DFT results

compound; space group; system; theory; ΔH_sol(Sn) [eV]; Sn solution enthalpy at saturation [eV]; misfit volume of Sn [Å3]
MgSi23; Pm-3n; dilute Sn solute; r2SCAN; 0.34; 0.51; 15.0
Zr2CN; R-3m; dilute solid solution of tin; r2SCAN; 3.78; 3.78; 0.9
tetragonal WSi2; I4/mmm; dilute solid solution of tin; r2SCAN; 1.93; 1.93; 9.3
C15 Cr2Ti; -; dilute solid solution of tin; r2SCAN; 0.64; 1.96; 2.3